Relaxed structures from a DFT study of interstitial H in amorphous In-Ga-Mg oxide (In:Ga:Mg = 1:1:1)

They can include metastable forms and reference structures, such as a clean host or a free molecule. Learned potentials proposed many of the starting structures, and made any amorphous part.

A periodic cell (Ga22HIn22Mg22O88, charge +1), relaxed in r2SCAN:
155
Lattice="12.4288 0 0 0 12.4288 0 0 0 12.4288" pbc="T T T"
O 6.795 8.934 0.096
O 5.234 6.104 0.293
In 2.02 0.037 0.425
O 8.355 1.634 0.356
Ga 1.284 4.439 0.407
O 8.304 5.812 0.538
Mg 6.586 0.935 0.559
O 5.696 2.792 0.629
In 6.671 4.567 0.611
O 2.051 6.317 0.6
Ga 9.565 0.377 0.837
O 0.157 2.735 0.777
In 1.958 8.619 0.751
Ga 11.403 6.823 0.877
O 12.239 8.485 0.948
O 3.26 1.601 0.99
Ga 10.972 3.728 1.04
Ga 8.283 9.702 0.988
O 12.109 5.195 1.285
O 8.219 11.552 1.336
In 5.166 7.93 1.414
O 4.566 9.962 1.371
O 2.15 4.141 2.093
O 11.048 10.814 2.063
O 5.76 0.249 2.212
O 1.066 0.303 2.268
O 3.148 7.893 2.347
O 10.442 1.055 2.367
O 8.759 8.739 2.448
Ga 2.462 5.976 2.49
O 10.029 3.978 2.585
In 8.317 6.529 2.585
O 10.594 6.848 2.604
In 1.074 2.384 2.698
O 7.025 4.742 2.704
Ga 5.045 11.01 2.734
In 4.08 1.308 2.905
In 11.171 8.919 2.873
O 6.288 7.439 3.089
Mg 7.53 12.24 3.135
O 7.86 1.769 3.258
Ga 9.597 2.387 3.319
O 3.484 11.717 3.352
Ga 10.789 12.014 3.445
O 1.061 6.667 3.457
Ga 6.846 3.225 3.595
O 3.907 5.649 3.668
In 11.903 5.397 3.764
O 0.64 9.494 3.841
O 6.495 10.575 3.774
In 1.456 11.456 3.906
O 5.168 2.704 4.105
O 12.372 3.41 4.103
Mg 2.228 8.187 4.135
O 2.581 2.062 4.206
Mg 8.3 9.607 4.187
O 9.131 11.514 4.183
Ga 5.035 6.96 4.381
O 12.02 0.05 4.721
O 8.509 6.382 4.685
O 10.254 8.954 4.829
In 3.489 3.964 4.856
O 4.264 8.566 4.926
O 10.008 2.112 5.088
Mg 5.692 9.947 5.441
O 7.355 3.395 5.482
Ga 9.815 7.295 5.521
Mg 12.322 8.553 5.544
Mg 11.86 2.261 5.585
O 11.528 6.555 5.614
Mg 7.377 5.312 5.817
O 2.115 5.018 5.942
O 5.553 5.961 5.876
O 1.996 11.59 5.934
O 4.674 0.253 5.99
Mg 2.74 1.075 6.017
O 1.685 8.161 6.061
In 5.733 2.012 6.164
O 7.559 9.93 6.242
Ga 8.73 2.4 6.288
In 8.909 11.486 6.268
O 7.678 0.811 6.469
O 3.841 2.81 6.673
Mg 3.279 9.013 6.675
In 0.093 11.899 6.77
O 0.944 1.676 6.861
O 11.505 3.779 7.016
O 11.945 9.769 7.047
Mg 1.984 6.573 7.076
In 1.179 3.779 7.229
H 10.993 9.885 7.155
O 4.821 10.063 7.206
O 9.587 7.289 7.327
O 10.423 12.064 7.458
Ga 4.549 11.81 7.581
O 7.777 5.124 7.72
Mg 11.247 6.09 7.676
Ga 5.215 6.367 7.678
O 3.671 7.363 7.787
O 9.05 2.591 8.078
O 6.222 2.458 8.25
O 6.513 7.617 8.195
Ga 8.165 6.817 8.308
Mg 6.549 9.67 8.265
O 0.873 5.613 8.463
In 7.627 0.939 8.605
Ga 10.712 3.286 8.622
Mg 4.216 3.018 8.694
O 3.398 0.12 8.809
O 5.174 4.869 8.777
O 0.438 12.019 8.804
O 6.021 12 8.792
Ga 6.871 4.087 8.942
Mg 0.102 9.321 8.905
O 2.229 3.199 9.008
Mg 1.102 1.472 9.076
O 11.563 7.662 9.139
O 2.033 9.484 9.187
O 10.502 4.993 9.314
Mg 10.901 12.288 9.469
O 11.569 1.953 9.561
O 8.103 9.682 9.625
In 3.553 8.215 9.749
Ga 1.963 4.768 9.937
O 5.357 9.24 10.011
O 8.916 0.446 10.091
O 8.424 6.999 10.136
In 1.973 11.373 10.064
Mg 11.978 6.07 10.195
O 3.04 6.24 10.228
In 9.977 8.617 10.238
O 11.361 10.285 10.215
Ga 4.857 0.251 10.251
O 4.602 2.049 10.495
O 7.699 3.863 10.582
Mg 6.994 8.274 10.605
Mg 8.134 11.22 10.866
O 1.271 0.815 11.062
Mg 8.876 2.268 11.097
O 0.574 4.702 11.119
In 9.275 5.296 11.119
O 3.635 11.68 11.368
Mg 12.005 1.839 11.518
O 6.3 12.032 11.476
O 10.746 6.806 11.623
O 10.288 3.455 11.81
O 3.058 4.154 11.809
In 5.112 10.248 11.84
O 3.64 8.27 11.933
O 10.925 0.162 12.036
Ga 3.573 6.057 11.966
O 9.478 9.842 12.021
Ga 4.088 2.678 12.149
O 1.3 10.518 12.331
In 11.557 10.549 12.351

A periodic cell (Ga22HIn22Mg22O88, charge +1), relaxed in HSE06:
155
Lattice="12.4288 0 0 0 12.4288 0 0 0 12.4288" pbc="T T T"
O 6.789 8.935 0.081
O 8.338 1.598 0.338
O 5.209 6.112 0.318
In 2.022 0.039 0.422
Ga 1.279 4.443 0.402
Mg 6.561 0.944 0.548
O 5.702 2.815 0.595
O 8.273 5.802 0.557
O 2.055 6.316 0.608
In 6.63 4.597 0.679
Ga 9.547 0.359 0.84
O 0.153 2.738 0.767
In 1.955 8.621 0.75
Ga 11.401 6.818 0.879
O 12.249 8.467 0.949
O 3.298 1.572 0.973
Ga 10.973 3.731 1.034
Ga 8.279 9.685 0.98
O 12.107 5.194 1.285
O 8.224 11.526 1.346
In 5.155 7.943 1.408
O 4.597 9.969 1.367
O 2.137 4.139 2.085
O 11.056 10.787 2.072
O 5.761 0.261 2.216
O 1.1 0.334 2.274
O 3.144 7.897 2.339
O 10.425 1.029 2.369
O 8.74 8.721 2.441
Ga 2.461 5.973 2.487
O 10.036 3.954 2.577
In 8.314 6.54 2.592
O 10.606 6.853 2.608
In 1.065 2.402 2.701
O 7.029 4.732 2.744
Ga 5.053 11.021 2.733
In 4.067 1.3 2.908
In 11.216 8.906 2.877
O 6.274 7.41 3.059
Mg 7.532 12.24 3.126
O 7.868 1.766 3.27
Ga 9.604 2.374 3.318
O 3.488 11.717 3.349
Ga 10.782 11.994 3.442
O 1.071 6.664 3.461
Ga 6.843 3.206 3.616
O 3.895 5.633 3.672
In 11.912 5.414 3.767
O 0.666 9.5 3.842
O 6.497 10.578 3.772
In 1.458 11.47 3.902
O 5.163 2.692 4.109
O 12.374 3.432 4.101
Mg 2.237 8.187 4.123
O 2.582 2.082 4.198
Mg 8.328 9.62 4.165
O 9.127 11.516 4.189
Ga 5.045 6.931 4.364
O 12.013 0.015 4.712
O 8.523 6.39 4.682
O 10.28 8.951 4.811
In 3.481 3.957 4.861
O 4.297 8.542 4.911
O 10.015 2.13 5.09
Mg 5.734 9.903 5.428
O 7.348 3.386 5.494
Ga 9.829 7.303 5.515
Mg 11.855 2.312 5.599
O 11.539 6.562 5.613
Mg 12.352 8.561 5.551
Mg 7.39 5.312 5.806
O 5.572 5.967 5.872
O 1.982 11.637 5.916
O 4.665 0.282 6.006
Mg 2.732 1.095 6.018
O 2.128 5.013 5.959
O 1.717 8.164 6.052
In 5.723 2.023 6.174
O 7.587 9.911 6.223
Ga 8.725 2.385 6.282
In 8.902 11.48 6.263
O 7.684 0.8 6.479
Mg 3.345 8.961 6.641
O 3.843 2.825 6.676
In 0.094 11.91 6.761
O 0.933 1.707 6.857
O 11.513 3.799 7.04
Mg 1.994 6.577 7.071
O 11.976 9.771 7.056
In 1.177 3.797 7.241
H 11.03 9.911 7.156
O 4.844 10.062 7.178
O 9.593 7.28 7.317
O 10.425 12.022 7.446
Ga 4.565 11.804 7.568
O 7.779 5.133 7.707
Mg 11.246 6.1 7.687
Ga 5.231 6.366 7.675
O 3.683 7.358 7.798
O 9.058 2.583 8.063
O 6.225 2.457 8.242
O 6.526 7.616 8.186
Ga 8.176 6.817 8.306
Mg 6.547 9.657 8.269
O 0.877 5.638 8.461
In 7.622 0.947 8.603
Ga 10.698 3.298 8.632
Mg 4.212 3.034 8.696
O 3.409 0.083 8.805
O 5.19 4.867 8.763
O 0.434 12.042 8.791
O 6.024 12.005 8.789
Ga 6.883 4.086 8.922
Mg 0.09 9.318 8.926
O 2.216 3.22 9.013
Mg 1.065 1.496 9.082
O 11.539 7.672 9.165
O 10.489 5 9.321
O 2.002 9.475 9.261
Mg 10.892 12.279 9.449
O 11.551 1.964 9.576
O 8.099 9.687 9.628
In 3.537 8.216 9.759
Ga 1.949 4.799 9.928
O 5.343 9.227 10.01
In 1.971 11.391 10.042
O 8.905 0.444 10.077
O 8.42 7.005 10.133
Ga 4.842 0.24 10.241
Mg 11.938 6.076 10.213
O 3.066 6.236 10.229
In 9.964 8.628 10.249
O 11.353 10.293 10.223
O 4.583 2.036 10.483
O 7.725 3.854 10.54
Mg 6.993 8.284 10.599
Mg 8.114 11.229 10.856
O 1.26 0.799 11.063
Mg 8.868 2.268 11.102
O 0.579 4.745 11.121
In 9.243 5.296 11.131
O 3.622 11.663 11.357
Mg 11.992 1.803 11.531
O 6.28 12.027 11.473
O 10.713 6.794 11.642
O 10.261 3.468 11.822
O 3.052 4.152 11.818
In 5.104 10.245 11.832
O 3.626 8.277 11.937
Ga 3.563 6.049 11.972
O 9.483 9.831 12.024
O 10.915 0.148 12.054
Ga 4.088 2.679 12.136
O 1.286 10.526 12.39
In 11.556 10.551 12.355

A periodic cell (Ga22HIn22Mg22O88, charge -1), relaxed in r2SCAN:
155
Lattice="12.4288 0 0 0 12.4288 0 0 0 12.4288" pbc="T T T"
O 6.84 8.746 0.034
O 5.292 6.13 0.345
Ga 1.342 4.59 0.415
O 8.299 11.3 0.436
O 8.298 1.583 0.454
O 8.37 5.76 0.54
In 2.018 0.015 0.64
In 6.713 4.514 0.557
O 2.139 6.42 0.642
Ga 9.53 0.261 0.715
O 0.216 2.856 0.729
Mg 6.582 0.814 0.846
O 5.649 2.752 0.765
Ga 11.416 6.923 0.847
In 2.03 8.636 0.789
Ga 8.387 9.486 0.802
Ga 11.036 3.815 0.994
O 3.09 1.788 1.076
O 12.377 8.477 1.086
O 12.156 5.292 1.322
In 5.393 7.913 1.547
O 4.959 9.943 1.536
O 2.195 4.266 2.124
O 10.922 10.867 2.088
O 0.739 0.45 2.27
O 10.269 0.958 2.304
O 9.977 3.99 2.446
O 3.33 7.922 2.379
Ga 2.628 6.069 2.547
O 8.698 8.746 2.453
O 5.74 0.166 2.565
In 1.125 2.483 2.647
O 7.015 4.724 2.644
In 8.415 6.423 2.589
O 10.645 6.901 2.625
O 3.133 11.833 2.65
In 4.101 1.358 2.87
In 11.087 8.983 2.866
Ga 9.481 2.398 3.106
Ga 4.769 10.87 3.098
O 6.458 7.373 3.248
O 7.759 1.798 3.29
O 1.261 6.807 3.527
Ga 10.657 12.058 3.519
Ga 6.783 3.294 3.653
In 12.097 5.55 3.747
O 4.067 5.556 3.683
In 1.363 11.593 3.845
O 0.542 9.617 3.852
O 6.433 10.599 4.033
O 0.043 3.558 4.069
Mg 2.323 8.483 4.077
Mg 8.133 9.617 4.128
Mg 7.306 12.414 4.119
O 2.57 2.009 4.224
O 5.129 2.717 4.188
O 9.137 11.431 4.396
Ga 5.253 6.715 4.508
O 3.785 9.951 4.488
O 8.693 6.134 4.654
O 11.935 0.112 4.778
O 10.12 8.933 4.849
O 10.063 2.237 4.864
In 3.452 3.933 4.875
H 4.647 7.966 5.225
Mg 11.866 2.417 5.517
O 7.358 3.449 5.472
Ga 9.863 7.22 5.473
Mg 5.62 9.728 5.537
O 11.651 6.699 5.608
Mg 12.378 8.709 5.592
O 2.121 5.089 5.907
O 1.901 11.673 5.924
Ga 8.716 2.29 6.014
Mg 7.619 5.256 5.999
O 5.752 5.745 6.018
O 7.527 0.836 6.064
Mg 2.74 1.098 6.102
O 1.809 8.432 6.054
O 4.622 0.288 6.208
In 5.726 2.067 6.278
O 7.65 9.612 6.337
Mg 2.941 10.006 6.325
In 9.573 10.479 6.42
O 3.787 2.841 6.745
In 12.396 12.004 6.803
O 0.913 1.74 6.888
O 11.675 9.981 6.93
O 11.564 3.889 6.986
Mg 2.096 6.747 6.961
In 1.243 3.862 7.265
O 9.524 7.037 7.251
O 4.731 10.016 7.257
Mg 11.303 6.065 7.619
O 10.016 12.09 7.649
O 9.156 2.481 7.795
Ga 5.278 6.236 7.778
O 3.776 7.233 7.772
Ga 4.916 11.777 7.759
O 7.817 4.961 7.912
In 8.078 0.619 8.202
O 6.297 2.235 8.347
Mg 6.695 9.62 8.268
O 0.961 5.71 8.433
Ga 8.218 6.664 8.427
O 6.562 7.5 8.41
Ga 10.696 3.264 8.528
O 6.569 11.657 8.601
Mg 4.197 2.953 8.771
Mg 12.376 9.451 8.766
O 0.412 12.056 8.818
O 5.187 4.722 8.87
Ga 6.851 3.88 9.037
O 3.682 12.39 9.01
Mg 1.016 1.527 9.143
O 2.212 3.238 9.063
O 11.529 7.696 9.055
O 1.911 9.54 9.226
O 10.535 4.955 9.281
In 3.58 8.346 9.532
O 11.538 1.982 9.561
Mg 10.816 12.271 9.657
O 8.181 9.64 9.84
Ga 2.075 4.872 9.952
O 5.375 9.314 10.021
O 8.855 0.521 10.131
Mg 12.048 6.095 10.103
O 3.112 6.375 10.232
O 8.498 6.936 10.213
In 1.864 11.351 10.231
In 10.018 8.56 10.329
O 11.318 10.304 10.259
Ga 4.623 0.347 10.579
O 4.454 2.144 10.622
Mg 6.965 8.184 10.556
O 7.651 3.847 10.723
Mg 7.779 11.408 10.755
O 1.278 0.81 11.124
O 0.662 4.815 11.109
In 9.357 5.224 11.13
Mg 8.755 2.218 11.167
O 6.073 12.127 11.542
Mg 11.988 1.849 11.554
O 10.887 6.651 11.584
O 3.507 11.644 11.62
O 10.293 3.367 11.813
O 3.112 4.316 11.839
O 3.658 8.388 11.906
In 5.056 10.172 11.933
O 10.962 0.129 11.972
Ga 3.652 6.251 11.967
Ga 4.036 2.812 12.282
O 9.97 9.058 12.393
O 1.256 10.531 12.4
In 11.56 10.497 12.41

A periodic cell (Ga22HIn22Mg22O88, charge -1), relaxed in HSE06:
155
Lattice="12.4288 0 0 0 12.4288 0 0 0 12.4288" pbc="T T T"
O 6.832 8.747 0.027
O 1.242 10.535 0.01
O 8.28 1.564 0.44
Ga 1.336 4.582 0.412
O 5.267 6.136 0.368
O 8.305 11.283 0.432
In 2.018 0.02 0.64
In 6.681 4.549 0.62
O 8.342 5.755 0.562
O 2.133 6.412 0.648
Ga 9.51 0.255 0.709
O 5.66 2.78 0.729
O 0.214 2.85 0.723
Mg 6.559 0.829 0.834
In 2.022 8.629 0.784
Ga 8.387 9.472 0.795
Ga 11.416 6.903 0.855
Ga 11.033 3.806 0.987
O 3.13 1.763 1.062
O 12.381 8.45 1.085
O 12.151 5.277 1.33
In 5.37 7.927 1.536
O 4.952 9.949 1.52
O 2.182 4.257 2.116
O 10.943 10.83 2.102
O 0.767 0.475 2.278
O 10.246 0.917 2.31
O 9.986 3.946 2.443
O 3.314 7.919 2.366
O 8.68 8.731 2.447
Ga 2.617 6.06 2.544
O 5.731 0.182 2.556
In 8.395 6.457 2.602
O 10.649 6.898 2.631
In 1.113 2.501 2.657
O 7.019 4.727 2.687
O 3.134 11.839 2.668
In 4.088 1.355 2.879
In 11.135 8.961 2.874
Ga 9.499 2.37 3.121
Ga 4.778 10.877 3.083
O 6.423 7.366 3.222
O 7.771 1.796 3.304
O 1.264 6.794 3.537
Ga 10.654 12.024 3.517
Ga 6.791 3.281 3.672
O 4.046 5.545 3.687
In 12.096 5.559 3.753
O 0.571 9.609 3.849
In 1.361 11.589 3.833
O 6.444 10.611 4.018
O 0.036 3.573 4.076
Mg 2.337 8.475 4.071
Mg 8.151 9.634 4.117
Mg 7.313 12.418 4.124
O 2.576 2.038 4.22
O 5.135 2.707 4.195
O 9.136 11.427 4.403
Ga 5.234 6.713 4.491
O 3.813 9.94 4.466
O 8.683 6.18 4.662
O 11.937 0.046 4.774
O 10.152 8.94 4.84
O 10.072 2.22 4.881
In 3.468 3.931 4.892
H 4.623 7.965 5.214
Mg 11.862 2.457 5.538
O 7.366 3.449 5.48
Ga 9.871 7.238 5.485
Mg 5.643 9.723 5.515
O 11.653 6.699 5.61
Mg 12.401 8.716 5.599
O 2.146 5.079 5.934
O 1.92 11.677 5.9
Ga 8.717 2.289 6.021
Mg 7.601 5.266 5.972
O 5.744 5.765 6.008
O 7.528 0.842 6.067
Mg 2.745 1.111 6.094
O 1.83 8.436 6.051
O 4.616 0.298 6.221
In 5.729 2.057 6.285
O 7.674 9.61 6.318
Mg 2.973 10.011 6.281
In 9.586 10.482 6.41
O 3.805 2.843 6.746
In 0.007 11.99 6.791
O 0.914 1.75 6.87
O 11.69 9.985 6.936
O 11.573 3.894 7.007
Mg 2.115 6.75 6.958
O 4.749 10.019 7.225
In 1.24 3.871 7.272
O 9.551 7.079 7.265
Mg 11.309 6.082 7.638
O 9.989 12.066 7.658
O 9.165 2.473 7.797
Ga 5.288 6.255 7.772
O 3.777 7.236 7.796
Ga 4.917 11.769 7.754
O 7.832 4.985 7.878
In 8.082 0.611 8.204
O 6.311 2.246 8.333
Mg 6.701 9.624 8.252
O 0.957 5.722 8.434
Ga 8.233 6.677 8.416
O 6.579 7.512 8.389
Ga 10.689 3.271 8.541
O 6.572 11.657 8.579
Mg 4.207 2.983 8.769
O 5.216 4.733 8.847
Mg 12.371 9.449 8.784
O 0.422 12.067 8.802
Ga 6.879 3.889 9.002
O 3.684 12.345 9.018
Mg 1.005 1.535 9.149
O 2.209 3.256 9.058
O 11.523 7.705 9.095
O 10.524 4.96 9.286
O 1.893 9.53 9.279
O 11.538 1.989 9.568
In 3.561 8.337 9.553
Mg 10.806 12.263 9.638
O 8.179 9.65 9.843
Ga 2.051 4.896 9.938
O 5.356 9.301 10.022
O 8.85 0.521 10.13
Mg 12.01 6.091 10.126
O 3.125 6.363 10.238
O 8.496 6.946 10.205
In 1.862 11.356 10.228
In 10.007 8.575 10.331
O 11.313 10.315 10.261
Mg 6.966 8.201 10.544
Ga 4.609 0.336 10.578
O 4.436 2.13 10.608
O 7.682 3.848 10.673
Mg 7.782 11.412 10.769
O 1.269 0.793 11.126
O 0.663 4.838 11.112
In 9.323 5.226 11.139
Mg 8.743 2.222 11.164
O 6.059 12.116 11.536
Mg 11.978 1.825 11.559
O 10.852 6.627 11.61
O 3.494 11.635 11.621
O 10.274 3.374 11.816
O 3.105 4.308 11.849
O 3.641 8.386 11.911
In 5.046 10.168 11.921
O 10.954 0.119 11.989
Ga 3.637 6.234 11.975
Ga 4.04 2.81 12.266
O 9.973 9.068 12.382
In 11.555 10.501 12.409

A periodic cell (Ga22HIn22Mg22O88, charge -1), relaxed in r2SCAN:
155
Lattice="12.4288 0 0 0 12.4288 0 0 0 12.4288" pbc="T T T"
O 6.816 8.831 0.017
O 5.285 6.125 0.258
In 2.052 0.064 0.385
Ga 1.294 4.51 0.386
O 8.402 1.647 0.505
In 6.755 4.592 0.545
O 8.407 5.849 0.536
O 8.37 11.352 0.504
O 2.127 6.346 0.613
Mg 6.634 0.958 0.734
O 0.172 2.774 0.748
O 5.724 2.821 0.669
Ga 9.608 0.305 0.774
Ga 11.399 6.903 0.801
In 2.019 8.645 0.772
Ga 8.396 9.521 0.789
O 3.305 1.616 0.988
Ga 11.009 3.789 1.004
O 12.373 8.469 1.011
O 12.133 5.262 1.262
In 5.221 7.95 1.418
O 4.793 10.014 1.442
O 2.197 4.172 2.05
O 11.028 10.86 2.108
O 1.062 0.367 2.213
O 5.904 0.327 2.434
O 10.375 0.981 2.365
O 3.195 7.937 2.369
O 8.65 8.827 2.444
Ga 2.503 6.012 2.496
O 10.603 6.922 2.535
O 10.094 3.998 2.558
O 7.063 4.828 2.627
In 8.318 6.639 2.584
In 1.1 2.436 2.666
Ga 5.157 11.089 2.825
In 4.155 1.376 2.907
In 11.206 8.954 2.852
O 6.264 7.484 3.126
Ga 9.568 2.4 3.207
O 3.494 11.774 3.21
O 7.823 1.903 3.375
O 1.115 6.675 3.49
Ga 10.707 12.019 3.556
Ga 6.859 3.422 3.673
In 11.88 5.487 3.747
O 3.943 5.661 3.677
O 0.684 9.535 3.849
In 1.481 11.503 3.817
O 6.478 10.684 4.008
O 0.054 3.517 4.105
Mg 8.266 9.726 4.143
Mg 7.421 0.101 4.231
O 2.609 2.089 4.175
O 5.183 2.826 4.152
Mg 2.246 8.209 4.181
Ga 5.076 6.937 4.441
O 9.168 11.516 4.428
O 8.498 6.622 4.643
O 12.054 0.117 4.728
In 3.451 3.993 4.834
O 10.268 9.038 4.765
O 10.074 2.227 4.976
O 4.249 8.522 4.978
Mg 11.904 2.302 5.521
O 7.412 3.643 5.491
Mg 5.775 9.733 5.531
O 11.506 6.683 5.605
Mg 12.318 8.682 5.601
Ga 9.765 7.436 5.686
O 2.123 11.627 5.822
O 2.133 5.08 5.947
O 4.728 0.384 5.998
Mg 2.814 1.096 5.978
Mg 7.607 5.501 6
O 5.675 6.043 5.954
O 7.523 0.977 6.12
Ga 8.713 2.438 6.099
O 1.676 8.217 6.134
In 5.746 2.204 6.252
O 7.584 9.783 6.322
In 9.618 10.395 6.587
O 3.768 2.861 6.688
Mg 3.319 9.009 6.72
In 0.277 11.909 6.703
O 0.973 1.672 6.828
O 11.792 10.052 6.916
O 11.578 3.789 7.013
O 9.28 6.229 7.076
Mg 2.021 6.609 7.122
H 9.673 8.545 7.114
In 1.259 3.778 7.219
O 4.85 10.081 7.217
Mg 11.214 5.87 7.523
Ga 4.724 11.858 7.537
Ga 5.309 6.242 7.81
O 3.759 7.337 7.825
O 9.779 12.04 7.786
O 9.064 2.576 7.891
O 7.219 5.099 7.972
In 7.962 0.673 8.262
O 6.203 2.312 8.338
Mg 6.615 9.73 8.305
Ga 8.151 6.616 8.438
O 6.566 7.61 8.42
O 0.929 5.598 8.462
Ga 10.675 3.219 8.56
Mg 4.099 2.856 8.711
Mg 12.4 9.393 8.716
O 3.527 0.139 8.774
O 6.189 11.942 8.771
O 0.398 12.039 8.756
O 11.455 7.644 8.929
O 2.161 3.151 9.038
O 4.876 4.749 8.955
Mg 0.995 1.494 9.073
O 1.968 9.496 9.127
Ga 6.572 3.918 9.195
O 10.501 4.907 9.301
O 11.517 1.921 9.543
Mg 10.796 12.259 9.569
In 3.551 8.284 9.738
O 8.142 9.756 9.85
Ga 2.05 4.76 9.952
Mg 12.044 6.054 10.036
O 5.341 9.334 10.001
In 1.98 11.396 9.994
Ga 4.897 0.28 10.231
O 8.806 0.601 10.172
O 8.501 6.983 10.185
O 11.349 10.276 10.214
O 2.938 6.36 10.292
In 10.016 8.59 10.268
O 4.577 2.067 10.514
Mg 6.971 8.255 10.526
O 7.576 3.918 10.77
Mg 7.915 11.454 10.916
O 1.268 0.826 11.019
O 0.614 4.701 11.088
In 9.363 5.277 11.135
Mg 8.732 2.286 11.183
O 3.6 11.669 11.324
Mg 11.98 1.843 11.507
O 10.92 6.696 11.512
O 6.153 12.161 11.56
O 10.272 3.412 11.81
O 3.111 4.188 11.768
In 5.108 10.266 11.864
O 10.996 0.115 11.988
Ga 3.623 6.069 11.957
O 3.701 8.372 11.955
Ga 4.134 2.709 12.169
O 9.952 9.103 12.335
O 1.323 10.537 12.365
In 11.603 10.488 12.374

A periodic cell (Ga22HIn22Mg22O88, charge -1), relaxed in HSE06:
155
Lattice="12.4288 0 0 0 12.4288 0 0 0 12.4288" pbc="T T T"
O 1.3 10.533 0.015
O 6.797 8.833 0.119
O 5.285 6.143 0.259
In 2.029 0.056 0.365
Ga 1.316 4.49 0.39
O 8.375 1.639 0.472
In 6.722 4.583 0.498
O 8.357 5.848 0.493
O 5.725 2.811 0.582
O 2.144 6.315 0.632
O 8.366 11.363 0.553
O 0.189 2.771 0.712
Ga 9.599 0.327 0.759
Mg 6.609 0.969 0.752
Ga 11.415 6.881 0.806
In 2.006 8.637 0.813
Ga 8.414 9.53 0.822
O 3.334 1.562 0.963
Ga 11.02 3.783 0.955
O 12.376 8.441 1.013
O 12.152 5.243 1.276
In 5.22 7.953 1.445
O 4.761 10.011 1.481
O 2.202 4.142 2.063
O 11.083 10.843 2.091
O 1.089 0.37 2.215
O 10.424 1.027 2.302
O 3.213 7.91 2.38
O 5.884 0.312 2.451
O 10.103 3.988 2.498
Ga 2.543 5.98 2.502
In 8.285 6.593 2.504
O 8.693 8.795 2.472
O 7.005 4.792 2.562
O 10.64 6.925 2.55
In 1.087 2.418 2.651
In 4.121 1.342 2.911
In 11.22 8.956 2.852
Ga 5.137 11.07 2.881
O 6.288 7.448 3.126
Ga 9.573 2.407 3.171
O 7.826 1.932 3.348
O 3.478 11.76 3.255
O 1.163 6.643 3.487
Ga 10.706 12.046 3.49
Ga 6.835 3.425 3.659
In 11.941 5.445 3.668
O 3.967 5.622 3.706
In 1.463 11.497 3.824
O 0.684 9.518 3.851
Mg 7.403 0.108 4.139
O 5.166 2.798 4.13
O 0.051 3.491 4.074
O 6.453 10.677 4.056
O 2.593 2.079 4.173
Mg 2.256 8.185 4.178
Mg 8.339 9.797 4.163
O 9.114 11.579 4.176
Ga 5.099 6.907 4.436
O 8.621 6.23 4.494
O 12.031 0.077 4.712
In 3.433 3.951 4.835
O 10.291 8.95 4.84
O 10.066 2.243 4.944
O 4.29 8.489 4.981
Ga 9.85 7.226 5.326
Mg 11.881 2.35 5.526
O 7.366 3.617 5.491
O 11.585 6.598 5.538
Mg 12.337 8.665 5.602
Mg 5.902 9.606 5.557
O 2.054 11.638 5.834
O 4.673 0.388 6
Mg 2.768 1.101 5.992
Ga 8.684 2.395 6.047
O 2.172 5.071 5.972
Mg 7.64 5.473 6.008
O 5.766 6.131 5.985
O 7.501 0.941 6.094
O 1.703 8.229 6.124
O 7.78 9.537 6.12
In 5.735 2.17 6.23
O 3.792 2.863 6.683
Mg 3.371 9.001 6.688
In 0.195 11.882 6.68
O 0.943 1.713 6.821
In 9.595 10.134 6.936
O 11.565 3.84 6.996
O 9.35 6.691 7.013
O 11.767 9.982 6.951
Mg 2.02 6.619 7.115
In 1.23 3.811 7.224
O 4.931 10.065 7.201
Mg 11.189 5.989 7.548
Ga 4.71 11.842 7.505
O 9.095 2.53 7.829
Ga 5.289 6.365 7.791
O 3.725 7.386 7.848
O 9.733 11.979 7.804
O 7.567 5.149 7.953
In 7.959 0.672 8.25
H 9.447 8.881 8.246
O 6.263 2.364 8.296
Ga 8.175 6.832 8.382
O 6.524 7.67 8.44
Ga 10.66 3.252 8.526
O 0.952 5.61 8.473
Mg 6.459 9.789 8.562
Mg 4.165 2.964 8.687
O 0.368 12.065 8.712
O 3.503 0.046 8.759
O 5.049 4.816 8.829
Mg 12.406 9.366 8.758
O 6.152 11.96 8.762
Mg 0.978 1.518 9.032
O 2.191 3.182 9.015
O 11.522 7.629 8.973
Ga 6.735 3.989 9.059
O 1.933 9.501 9.188
O 10.48 4.945 9.253
O 11.514 1.961 9.518
Mg 10.775 12.273 9.567
In 3.474 8.277 9.798
Ga 2.024 4.774 9.944
In 1.961 11.425 9.948
O 7.972 9.838 10.013
Mg 12.018 6.05 10.059
O 5.264 9.291 10.099
Ga 4.851 0.265 10.22
O 8.775 0.632 10.161
O 8.494 7.053 10.172
In 9.963 8.674 10.212
O 11.348 10.3 10.211
O 3.033 6.3 10.275
O 4.522 2.048 10.456
O 7.603 3.947 10.717
Mg 6.952 8.252 10.654
O 1.247 0.805 10.992
Mg 7.884 11.531 10.995
O 0.623 4.732 11.1
In 9.329 5.309 11.085
Mg 8.716 2.313 11.172
O 3.561 11.649 11.314
Mg 11.967 1.834 11.477
O 10.892 6.656 11.543
O 6.095 12.173 11.582
O 10.262 3.432 11.775
O 3.108 4.167 11.784
In 5.075 10.288 11.919
O 10.973 0.115 11.962
Ga 3.625 6.051 11.975
O 3.645 8.356 11.987
Ga 4.122 2.672 12.129
O 9.936 9.133 12.298
In 11.598 10.489 12.364
